N_O in low-density a-InGaZnO4 (5.24 g/cm³) (O site, first shell in the undefected cell: 2 Ga at 1.86, 1.90 Å + 2 Zn at 2.03, 2.27 Å) was studied in DD-PBE0 (remark: a learned potential made the glass; not checked against measurements, and a related check on crystals missed; a single hole may be bound too weakly; one site in one model), where its (0/1-) defect level below the bottom of the conduction band equals 1.84 eV and its (0/1-) defect level above the top of the valence band equals 1.88 eV.